According to r²SCAN+rVV10 with HSE06 band edges, orthorhombic Sr3GeO(100) on top of cubic InAs(110) has a valence offset (film less substrate) of 0.238 eV and a conduction offset (film less substrate) of 0.605 eV.
According to r²SCAN+rVV10 with HSE06 band edges, chalcopyrite MgGeAs2(001) on top of tetragonal InGaAs2(001) [zincblende (100)] has a valence offset (film less substrate) of -0.182 eV and a conduction offset (film less substrate) of 0.772 eV.
At the r²SCAN+rVV10 with HSE06 band edges level, rosiaite-type PbSb2O6(11-20) on top of α-CaF2(110) shows a valence offset (film less substrate) of 2.96 eV and a conduction offset (film less substrate) of -3.31 eV.
According to r²SCAN+rVV10 with HSE06 band edges, Fm-3m CaO(100) on Fm-3m YN(100) has a valence offset (film less substrate) of -2.53 eV and a conduction offset (film less substrate) of 1.72 eV.
According to r²SCAN+rVV10 with HSE06 band edges, orthorhombic CsS(010) on top of monoclinic Y2GeO5(20-1) has a valence offset (film less substrate) of 3.09 eV and a conduction offset (film less substrate) of -0.0651 eV.
According to r²SCAN+rVV10 with HSE06 band edges, tetragonal ZnCN2(100) on top of tetragonal GeO2(101) has a valence offset (film less substrate) of 0.197 eV and a conduction offset (film less substrate) of 1.37 eV.
At the r²SCAN+rVV10 with HSE06 band edges level, P63mc MgTe(10-10) on Pmn21 Cu3PSe4(010) shows a valence offset (film less substrate) of -0.555 eV and a conduction offset (film less substrate) of 1.49 eV.
At the r²SCAN+rVV10 with HSE06 band edges level, P42/nmc ZrO2(100) on I-42d CaGeN2(100) shows a valence offset (film less substrate) of -1.89 eV and a conduction offset (film less substrate) of -0.208 eV.